First-principles data

Crystal; Space group; Method; Lowest zone-centre optic mode frequency (negative when imaginary) [cm-1]
fluorite-type niobium dihydride; -; PBE; 1065
S (sulphur); P3_221; r2SCAN; 98.95